Computed values

Crystal & Symmetry & Case & Method & Remark & Result \\
\hline
baddeleyite (ZrO$_{2}$) & - & complex formed by F on the O site and Sr on the Zr site, charge 0, spin 1/2, on the O site with 3 Zr at a mean 2.09 Å, about C1 symmetry, nucleus: Zr with 7 O at 2.04 to 2.31 Å, 3.94 Å from the atom with the most spin & HSE06 hybrid DFT & this charge is never the stable one; the sign means little, as η is near 1 & C$_{Q}$(⁹¹Zr) -22.0 MHz; quadrupolar asymmetry parameter η$_{Q}$ 0.96 \\
ordered Hf$_{0.5}$Zr$_{0.5}$O$_{2}$ & Pc & complex formed by W on the Hf site and a Zr monovacancy, polar orthorhombic phase, Hf and Zr in alternate (001) planes, charge -3, spin 1/2, about C1 symmetry, nucleus: Zr with 7 O at 2.04 to 2.25 Å, 3.47 Å from the atom with the most spin & r2SCAN on HSE06 geometries & not checked against measurements & C$_{Q}$(⁹¹Zr) 17.1 MHz \\
alpha-quartz SiO2 & P3221 & Zr on Si's site next to interstitial K, charge 0, spin 1/2, about C1 symmetry, nucleus: Zr with 4 O at 1.98 to 2.03 Å, part of the defect and with the most spin & DD-PBE0 on HSE06 geometries & not checked against measurements; this charge is never the stable one & C$_{Q}$(⁹¹Zr) -68.4 MHz \\
wurtzite AlN & P63mc & Ti on Al's site next to Zr on Al's site, charge +1, spin 1/2, about Cs symmetry, nucleus: Zr with 5 N at 2.03 to 2.87 Å, part of the defect, 3.12 Å from the atom with the most spin & PBEsol on HSE06 geometries & not checked against measurements & C$_{Q}$(⁹¹Zr) -19.9 MHz \\
monoclinic HfO$_{2}$ & P2$_{1}$/c & complex formed by Zr on the Hf site and an O self-interstitial, charge -1, spin 1/2, about C1 symmetry, nucleus: Zr with 8 O at 2.06 to 2.38 Å, part of the defect, 2.35 Å from the atom with the most spin & DD-PBE0 on HSE06 geometries & this charge is never the stable one & C$_{Q}$(⁹¹Zr) -35.2 MHz; net spin within the atom's Voronoi cell -0.004 electrons \\